Simulation summary

Q: What does r2SCAN+rVV10 give for the etch reaction AlF3(s) + 2 N2H4(g) → AlF3(N2H4)2(g) of AlF$_3$ (bulk) [R-3c]?
A: The overall energy of reaction per atom etched is 0.40 eV.

Task: estimate the r2SCAN+rVV10 result for tetragonal (P42/nmc) Hf0.5Zr0.5O2 with Tb on 6.25% of the cation sites and compensating vacancies on 1.56% of the O sites (stress-free, one quasi-random Hf15Zr15Tb2O63 cell) (remark: not checked against measurements).
Answer: direction-averaged optical permittivity 4.89

Task: estimate the DFT-r2SCAN result for Ni in an interstitial position in normal spinel magnesium aluminum oxide.
Answer: nickel Bader net charge at a total defect charge of +4 1.52 e, nickel Bader net charge at a total defect charge of +3 1.35 e, nickel Bader net charge at a total defect charge of +2 1.20 e, nickel Bader net charge at a total defect charge of +1 0.62 e, nickel Bader net charge at a total defect charge of 0 -0.19 e and nickel Bader net charge at a total defect charge of -2 -1.36 e

Q: What does DFT-HSE06 give for a complex of a La-for-Zr substitution and a Ge-for-Zr substitution in monoclinic zirconium oxide (in its lowest form at each charge) (remark: the pair may not be bound; its two charges lie on unlike sites or axes; not checked against measurements)?
A: The thermodynamic transition level ε(-1/-3) relative to the valence band maximum at a hydrostatic volumetric strain of -1.5% is 4.357 eV, the thermodynamic transition level ε(-1/-3) relative to the valence band maximum at a hydrostatic volumetric strain of +1.5% is 4.021 eV, the (-1/-3) charge transition level above the VBM at -2% biaxial strain in the (001) plane is 4.497 eV, the (-1/-3) charge transition level above the VBM at +2% biaxial strain in the (001) plane is 3.898 eV, the CTL (-1/-3) referenced to the valence band edge at -1% strain, uniaxial loading along [100] is 4.268 eV and the CTL (-1/-3) referenced to the valence band edge at +1% strain, uniaxial loading along [100] is 4.100 eV.

Task: estimate the DD-PBE0 on HSE06 geometries result for a complex of a Sn-for-Zn substitution and an Ag-for-Zn substitution in zinc(II) oxide (ZnO) (charge +2, spin 1/2, about C1 symmetry, nucleus: O with 3 Zn at 1.95 to 2.00 Å and 1 Ag at 2.03 Å, 2.03 Å from the atom with the most spin).
Answer: ¹⁷O isotropic hyperfine coupling constant -25.4 MHz, ¹⁷O anisotropic hfi parameter (A∥ − a)/2 -31.6 MHz, oxygen-17 quadrupole coupling constant (QCC) -3.26 MHz and atomic spin population (Voronoi partitioning) 0.189 electrons

Q: What does DFT-HSE06 give for a Ni-for-Al substitution in GaAlSb$_2$ [P$\bar{4}$m2] (an ordered alloy) (remark: may be too deep; a charge may not be stable; this method missed its lab check on levels)?
A: The ZPL energy for hole capture by the -2 charge state is 0.85 eV.

Task: estimate the r2SCAN+rVV10 result for a free-standing α-PbO$_2$-type (Pbcn) TiO$_2$(110) slab with 4 cation layers (indexed on a 4.5 × 5.5 × 4.9 Å cell, with 3 H2O taken up on each face per 35 Å² cell) (remark: not checked against measurements; these methods wrongly put other TiO2 phases below rutile).
Answer: relative energy (bulk P42/mnm rutile plus free H$_2$O at 0 K taken as zero) -118.0 meV per cation and relative energy of the corresponding bulk phase (bulk rutile, P42/mnm, taken as zero) -26.6 meV per cation

Q: What does harmonic transition-state theory on r2SCAN+rVV10//rev-vdW-DF2 give for the reaction Mo(NH2)Cp2* + H* → Mo(NH2)(Cp)* + CpH* on Mo/N-terminated β-Mo2N(001) (remark: the same calculation in rev-vdW-DF2 missed its lab check on barriers; an adsorbate's ring lies on the surface, and has nearly left its metal; only an estimate, as no saddle converged)?
A: The log10 of the forward rate constant in site⁻¹ s⁻¹ at 200 °C and unit coverages is -9.2, the log10 of the forward rate constant in site⁻¹ s⁻¹ at 300 °C and unit coverages is -5.3 and the log10 of the forward rate constant in site⁻¹ s⁻¹ at 400 °C and unit coverages is -2.6.

Q: What does rev-vdW-DF2 give for the band of the C-H stretch of CH3 bonded to N (mixed with the antisymmetric C-H stretch of CH3 bonded to N; the 2nd highest in wavenumber of 4 such; 2 modes per cell) at the reacting site after the step Hf(NMe2)4 → Hf(NMe2)3* + NMe2* on Ru(0001), with a quarter layer of O in hcp hollows (2×2) (1.0 nm² cell) (remark: the product may have lower forms)?
A: The bond length averaged over the stretching bonds is 1.110 Å.

Task: estimate the DFT-r2SCAN result for interstitial P in Pd [Fm-3m] (most stable site, P next to 6 Pd) (remark: run without spin, though r2SCAN would give the crystal moments).
Answer: Bader charge on P 0.70 e and P Bader volume 9.1 Å^3

Task: estimate the DFT-HSE06 result for V_In–3H complex near the interface of a-HfO$_2$ on a-In$_2$O$_3$ (3.0 Å into the amorphous In2O3 from interface 1) (remark: one site in one model).
Answer: total spin magnetic moment (q = +3) 1 μB and max. Hirshfeld spin per atom (O, q = +3) 0.51 μB

Task: estimate the rev-vdW-DF2 result for the reaction Ni(iPr-amd)2* → Ni(iPr-amd)* + iPr-amd* on Al/Ni-terminated NiAl(110) precovered with 8.5 H per nm² (1.64 nm² cell, iPr-amd: N,N'-diisopropylacetamidinate) (remark: this method missed its lab check on clean surfaces' barriers; the barrier may be far too high, as the path may not begin at the reactant's lowest pose; the surface itself rearranges; the clean surface was searched harder than the layer; DFT didn't follow the whole path; it binds differently on the clean surface).
Answer: ΔE$_{TS}$ relative to the clean surface (gas-phase reference for both) 0.87 eV